Computed values

Na_Zr in 1T-Te2Zr (1 of 9 replaced) was studied in r2SCAN+D3(BJ), where its substitution energy equals 2.9 eV.
Pb_Bi in potassium bismuth oxide KBiO2 (C2/c, no. 15) (1 of 8 replaced) was studied in r2SCAN+rVV10, where its substitution energy equals 1.3 eV.
Within DFT (PBEsol), Ag_Pb in lead ruthenium zirconium oxide PbRu2ZrO6 (R3, no. 146) (1 of 4 replaced) is found to have a substitution energy of 1.3 eV.
Within HSE06 hybrid DFT, K_Sr in strontium palladium fluoride SrPdF4 (I4/mcm, no. 140) (1 of 4 replaced) is found to have a substitution energy of 5.5 eV.
Zr_Bi in nickel platinum bismuth oxide NiPtBi2O8 (P2/m, no. 10) (1 of 4 replaced) was studied in HSE06 hybrid DFT (remark: doubtful: it includes the strain energy of another functional's geometry), where its substitution energy equals -6.8 eV.
Within MACE-MPA-0 (machine-learned potential), Mo_Co in cobalt aluminum silicide Co2AlSi2 (P-3m1, no. 164) (1 of 12 replaced) is found to have a substitution energy of 2.2 eV.
Ba_La in strontium lanthanum tantalum oxide Sr2LaTaO6 (P21/c, no. 14) (1 of 4 replaced) was studied in r2SCAN meta-GGA, where its substitution energy equals 4.7 eV.
Na_Si in Mg2O4Si (Cmc21, no. 36) (1 of 6 replaced) was studied in HSE06 hybrid DFT (remark: doubtful: it includes the strain energy of another functional's geometry), where its substitution energy equals 10.7 eV.